- bcc Mo(110) / 15.5 O atoms per nm² / hcp Ru(0001) junction, listed from the bottom up, matched at 14:15 surface cells, strained by up to 1.4%, each crystal's close-packed rows turned from the last one's by 11°: DFT-r2SCAN (remark: an idealized interface; a lower structure may exist) Bader charge transfer per unit area, O (positive when the O donates electrons) -18.4 e/nm²
- two hcp ruthenium(0001) electrodes joined by 15.8 oxygen atoms per square nanometre, listed from the bottom up, close-packed rows parallel: DFT-r2SCAN (remark: an idealized interface) Bader charge transfer per unit area, O (positive when the O donates electrons) -14.9 e/nm²
- fcc copper (001) junction containing 7 oxygen atoms per square nanometre at the interface, listed from the bottom up, close-packed rows parallel: DFT-r2SCAN (remark: an idealized interface) Bader charge transfer per unit area, O (positive when the O donates electrons) -7.9 e/nm²
- 3.2 O atoms per nm² between two CsCl-type IrAl(110) crystals, listed from the bottom up, close-packed rows parallel: DFT-r2SCAN (remark: an idealized interface) Bader charge transfer per unit area, O (positive when the O donates electrons) -5.2 e/nm²
- bcc Mo(110)/fcc Cu(111) interface with 45.2 O atoms/nm², listed from the bottom up, matched at 11:14 surface cells, strained by up to 1.7%, each crystal's close-packed rows turned from the last one's by 4°: DFT-r2SCAN (remark: an idealized interface; a lower structure may exist) Bader charge transfer per unit area, O (positive when the O donates electrons) -48.7 e/nm²
- hcp Ru(0001) / 7.1 O atoms per nm² / fcc Rh(111) junction, listed from the bottom up, strained by up to 0.3%, close-packed rows parallel: DFT-r2SCAN (remark: an idealized interface) Bader charge transfer per unit area, O (positive when the O donates electrons) -5.9 e/nm²